compound	space group	theory	result
NaLa$_{3}$SiS$_{7}$	P6$_{3}$	r2SCAN+SOC	valence split off energy 0.14 eV; valence spin splitting 0.00 meV; valence spin splitting coefficient α 0.07 eV Å; conduction spin splitting 0.00 meV
MgNi$_{2}$Al$_{3}$	P4/mmm	r2SCAN	nearest neighbours (Ni–Al) 2.47 Å; nearest neighbours (Mg–Mg) 2.85 Å